Calculated properties

r2SCAN gives S at the Σ5 (310)[001] symmetric tilt grain boundary in bcc Mo (interstitial, 1.27 solute atoms per nm²) a minimum S–Mo separation of 2.35 Å, a Bader charge of the S solute of -1.33 e and an extra boundary-normal displacement of the grains compared with the clean boundary (positive = expansion) of 0.12 Å.